With PBEsol, we obtain for TaVO4 (I4_1md) a formation energy of -2.6 eV/atom. With HSE06, we obtain for the (100) surface plane of AgLi4Cl5 (I4/mmm) (3.7 Å thick film) an electron affinity of 2.6 eV.